Calculated properties

We ran HSE06 hybrid DFT on the H-Al pair (H<sub>i</sub>–Al<sub>Zr</sub>) in baddeleyite (zirconium oxide) (charge +1, spin 1/2, about C1 symmetry, nucleus: O with 3 Zr at 2.14 to 2.23 Å, with the most spin) (remark: a lower, rearranged state exists) and found that its principal ¹⁷O hyperfine value (smallest in size) is 66.0 MHz, its principal ¹⁷O hyperfine value (middle in size) is 66.7 MHz, its principal ¹⁷O hyperfine value (largest in size) is -288 MHz and its core-polarization part of the isotropic ¹⁷O hyperfine coupling is 102 MHz.